Calculated properties

| Formula | Space group | Case | Functional | Density of states within about 0.4 eV of the Fermi energy [states/eV per atom] |
|---|---|---|---|---|
| AlFe3Si2 | #123 | - | mBEEF | 0.473 |
| GaAlTa8Ge2 | #89 | under biaxial strain of +2.4% in the (001) plane, other dimensions fixed | LDA | 0.644 |